formula & space group & case & theory & isotropic ⁷Li hyperfine coupling a [MHz] & axial ⁷Li hyperfine coupling b (A∥ = a + 2b) [MHz] & quadrupole coupling eQVzz/h of ⁷Li [MHz] & net spin on the atom (in its Voronoi cell) [electrons] \\
\hline
beta-gallium sesquioxide & - & complex formed by lithium at the gallium position and calcium at the gallium position ($\mathrm{Li_{Ga}}$–$\mathrm{Ca_{Ga}}$), charge -2, spin 1/2, on the Ga site with 4 O at a mean 1.84 Å and the Ga site with 6 O at a mean 2.00 Å, about C1 symmetry, nucleus: Li with 4 O at 1.84 to 1.95 Å, part of the defect, 1.95 Å from the atom with the most spin & DD-PBE0 on HSE06 geometries & -1.90 & 3.39 & -0.18 & 0.001 \\
wurtzite AlN & P63mc & Li on Al's site next to Sc on Al's site, charge +1, spin 3/2, about Cs symmetry, nucleus: Li with 4 N at 1.99 to 2.11 Å, part of the defect, 2.11 Å from the atom with the most spin & r2SCAN on HSE06 geometries & -4.89 & -1.07 & 0.10 & 0.110 \\